First-principles data

HISS run on B4 zinc monoxide, O-site S, net spin 0 μB at charge +2 and 1 μB at charge +1 (remark: one charge is never the lowest (negative U); from an extrapolated curve; such values missed their lab check) finished: relaxation energy (charge +2, from the geometry of charge +1) = 2.29 eV, relaxation energy (charge +1, from the geometry of charge +2) = 3.24 eV
HISS run on 4H-carborundum, Cl–H defect pair (Cl_C–Hᵢ), on the quasi-cubic site of C, net spin 0 μB at charge +2 and 1 μB at charge +1 (remark: such values missed their lab check) finished: relaxation energy (charge +2, from the geometry of charge +1) = 0.80 eV, Huang Rhys factor (charge +2, from the geometry of charge +1) = 15, effective phonon energy (charge +2, along the +2/+1 configuration coordinate) = 50 meV, relaxation energy (charge +1, from the geometry of charge +2) = 0.49 eV, Huang Rhys factor (charge +1, from the geometry of charge +2) = 9.8, effective phonon energy (charge +1, along the +2/+1 configuration coordinate) = 45 meV
DD-RSH-CAM run on zinc-blende indium monophosphide [F-43m, No. 216], In-site Rh (remark: a charge may not be stable; unreliable, as a larger cell changes the relaxation energy greatly) finished: relaxation energy (electron capture at charge +1) = 0.29 eV
HSE06 hybrid DFT run on monoclinic zirconium(IV) oxide, C in an interstitial position, net spin 1 μB at charge +1 and 0 μB at charge 0 (remark: one charge is never the lowest (negative U); such values missed their lab check) finished: relaxation energy (charge +1, from the geometry of charge 0) = 1.38 eV, Huang Rhys factor (charge +1, from the geometry of charge 0) = 27, effective phonon energy (charge +1, along the +1/0 configuration coordinate) = 46 meV, relaxation energy (charge 0, from the geometry of charge +1) = 1.34 eV, Huang Rhys factor (charge 0, from the geometry of charge +1) = 23, effective phonon energy (charge 0, along the +1/0 configuration coordinate) = 55 meV
r2SCAN meta-GGA run on c-boron nitride, B self-interstitial, net spin 1 μB at charge 0 and 0 μB at charge -1 (remark: such values missed their lab check) finished: relaxation energy (charge 0, from the geometry of charge -1) = 0.50 eV, Huang Rhys factor (charge 0, from the geometry of charge -1) = 3.6, effective phonon energy (charge 0, along the 0/-1 configuration coordinate) = 129 meV, relaxation energy (charge -1, from the geometry of charge 0) = 0.48 eV, Huang Rhys factor (charge -1, from the geometry of charge 0) = 3.5, effective phonon energy (charge -1, along the 0/-1 configuration coordinate) = 129 meV
r2SCAN meta-GGA run on B1 magnesium monoxide, Mg-site vanadium, net spin 1 μB at charge +2 and 2 μB at charge +1 (remark: such values missed their lab check) finished: relaxation energy (charge +2, from the geometry of charge +1) = 1.13 eV, Huang Rhys factor (charge +2, from the geometry of charge +1) = 15, effective phonon energy (charge +2, along the +2/+1 configuration coordinate) = 73 meV, relaxation energy (charge +1, from the geometry of charge +2) = 1.19 eV, Huang Rhys factor (charge +1, from the geometry of charge +2) = 16, effective phonon energy (charge +1, along the +2/+1 configuration coordinate) = 68 meV
DD-r²SCAN run on hexagonal gallium mononitride, Fe–F defect pair (Fe_Ga–Fᵢ), net spin 4 μB at charge 0 and 5 μB at charge -1 (remark: the same atoms are lower as another defect; such values missed their lab check) finished: relaxation energy (charge 0, from the geometry of charge -1) = 0.56 eV, Huang Rhys factor (charge 0, from the geometry of charge -1) = 9.6, effective phonon energy (charge 0, along the 0/-1 configuration coordinate) = 52 meV, relaxation energy (charge -1, from the geometry of charge 0) = 0.67 eV, Huang Rhys factor (charge -1, from the geometry of charge 0) = 12, effective phonon energy (charge -1, along the 0/-1 configuration coordinate) = 52 meV
DD-r²SCAN run on wurtzite aluminium nitride, Hf–vacancy defect pair (Hf_Al–V_N), net spin 1 μB at charge +1 and 2 μB at charge 0 (remark: such values missed their lab check) finished: relaxation energy (charge +1, from the geometry of charge 0) = 0.77 eV, Huang Rhys factor (charge +1, from the geometry of charge 0) = 14, effective phonon energy (charge +1, along the +1/0 configuration coordinate) = 46 meV, relaxation energy (charge 0, from the geometry of charge +1) = 0.77 eV, Huang Rhys factor (charge 0, from the geometry of charge +1) = 14, effective phonon energy (charge 0, along the +1/0 configuration coordinate) = 46 meV
HISS run on monoclinic hafnium(IV) oxide [P2₁/c, No. 14], vacancy–vacancy defect pair (V_O–V_O), on the O site with 4 Hf neighbours at a mean 2.20 Å and the O site with 4 Hf neighbours at a mean 2.20 Å, net spin 1 μB at charge -1 and 0 μB at charge -2 (remark: the spin is unsure; such values missed their lab check) finished: relaxation energy (charge -1, from the geometry of charge -2) = 0.68 eV, Huang Rhys factor (charge -1, from the geometry of charge -2) = 17, effective phonon energy (charge -1, along the -1/-2 configuration coordinate) = 28 meV, relaxation energy (charge -2, from the geometry of charge -1) = 0.64 eV, Huang Rhys factor (charge -2, from the geometry of charge -1) = 16, effective phonon energy (charge -2, along the -1/-2 configuration coordinate) = 28 meV
DD-r²SCAN run on indium gallium zinc oxide [P2/m, No. 10], Al–vacancy defect pair (Al_Ga–V_Ga), with its cations ordered, net spin 1 μB at charge 0 and 0 μB at charge -1 (remark: one charge is never the lowest (negative U); such values missed their lab check) finished: relaxation energy (charge 0, from the geometry of charge -1) = 1.53 eV, Huang Rhys factor (charge 0, from the geometry of charge -1) = 53, effective phonon energy (charge 0, along the 0/-1 configuration coordinate) = 26 meV, relaxation energy (charge -1, from the geometry of charge 0) = 1.64 eV, Huang Rhys factor (charge -1, from the geometry of charge 0) = 58, effective phonon energy (charge -1, along the 0/-1 configuration coordinate) = 26 meV
HSE06 hybrid DFT run on rhombohedral perovskite lanthanum aluminium oxide, Al-site Cu, net spin 1 μB at charge -1 and 0 μB at charge -2 (remark: such values missed their lab check) finished: relaxation energy (charge -1, from the geometry of charge -2) = 1.19 eV, Huang Rhys factor (charge -1, from the geometry of charge -2) = 38, effective phonon energy (charge -1, along the -1/-2 configuration coordinate) = 25 meV, relaxation energy (charge -2, from the geometry of charge -1) = 1.18 eV, Huang Rhys factor (charge -2, from the geometry of charge -1) = 39, effective phonon energy (charge -2, along the -1/-2 configuration coordinate) = 25 meV
r2SCAN meta-GGA run on alpha-quartz silicon(IV) oxide [P3₂21, No. 154], S–Zr defect pair (S_O–Zr_Si), net spin 0 μB at charge +2 and 1 μB at charge +1, in a metastable form at charge +1 (remark: it has rearranged away from the named sites; such values missed their lab check) finished: relaxation energy (charge +1, from the geometry of charge +2) = 3.50 eV
r2SCAN meta-GGA run on diamond-cubic Ge [Fd-3m], Al on Ge's site next to S on Ge's site, net spin 0 μB at charge +1 and 1 μB at charge 0 (remark: depends on the cell's size; such values missed their lab check) finished: relaxation energy (charge +1, from the geometry of charge 0) = 0.03 eV, Huang Rhys factor (charge +1, from the geometry of charge 0) = 1.9, effective phonon energy (charge +1, along the +1/0 configuration coordinate) = 15 meV, relaxation energy (charge 0, from the geometry of charge +1) = 0.02 eV, Huang Rhys factor (charge 0, from the geometry of charge +1) = 1.7, effective phonon energy (charge 0, along the +1/0 configuration coordinate) = 13 meV
r2SCAN meta-GGA run on β-Ga2O3 [C2/m], Ca on Ga's site next to interstitial H, on the Ga site with 6 O neighbours at a mean 2.00 Å, net spin 1 μB at charge +1 and 0 μB at charge 0 (remark: one charge would lose its carrier to a band; from an extrapolated curve; such values missed their lab check) finished: relaxation energy (charge +1, from the geometry of charge 0) = 0.36 eV, Huang Rhys factor (charge +1, from the geometry of charge 0) = 6.2
r2SCAN meta-GGA run on cubic scandium sesquioxide [Ia-3, No. 206], Sc-site Zr, on the Sc site with 6 O neighbours at a mean 2.12 Å, net spin 0 μB at charge +1 and 1 μB at charge 0 (remark: one charge is never the lowest (negative U); such values missed their lab check) finished: relaxation energy (charge +1, from the geometry of charge 0) = 1.21 eV, Huang Rhys factor (charge +1, from the geometry of charge 0) = 27, effective phonon energy (charge +1, along the +1/0 configuration coordinate) = 40 meV, effective phonon energy (charge 0, along the +1/0 configuration coordinate) = 36 meV, emission width at 0 K (hole capture at charge 0) = 0.60 eV
HISS run on diamond cubic elemental silicon [Fd-3m, No. 227], N–Ni defect pair (N_Si–Niᵢ), net spin 0 μB at charge +1 and 1 μB at charge 0, in a metastable form at charge 0 (remark: a lower electronic state was found; such values missed their lab check) finished: relaxation energy (charge +1, from the geometry of charge 0) = 0.45 eV, Huang Rhys factor (charge +1, from the geometry of charge 0) = 23, effective phonon energy (charge +1, along the +1/0 configuration coordinate) = 19 meV, relaxation energy (charge 0, from the geometry of charge +1) = 0.33 eV, Huang Rhys factor (charge 0, from the geometry of charge +1) = 18, effective phonon energy (charge 0, along the +1/0 configuration coordinate) = 18 meV